Calculated properties

| Formula | Symmetry | System | Theory | Mean binding energy of H in the voids [eV per atom] | Swelling on filling with H [%] | H atoms taken up per formula unit | Energy above rivals once filled with H [meV per atom] | Size of the change of volume for each H atom added [Å³] |
|---|---|---|---|---|---|---|---|---|
| orthorhombic HfIr | Cmcm, #63 | element: H | r2SCAN | 0.18 | 17.9 | 2 | -39 | 3.2 |